Simulation summary

According to DD-r2SCANH, magnesium indium chloride (MgInCl$_3$) (space group Pm$\bar{3}$m, cubic) has a calculated widest gap near the Fermi level of 5.341 eV and a calculated gap between filled and empty levels of 5.341 eV.